crystal, symmetry, case, functional, remark, result
HfTiN2S, I4mm, +1% biaxial strain in the (001) plane, HSE06, -, a-axis lattice constant 3.908 Å; lattice parameter c 12.05 Å; crystallographic density Dx 5.167 g/cm^3; mean nearest-neighbour (NN) spacing 2.094 Å; smallest first-neighbour distance of titanium 2.048 Å; maximum first-shell bond length around titanium 2.224 Å
RbLi2SbBr6, "R-3, No. 148", (0001)-plane biaxial strain: -0.8%, PET-MAD-S 1.6 (machine-learned potential), without LO-TO splitting, highest phonon wavenumber at q = 0 (without LO–TO splitting) 257 cm⁻¹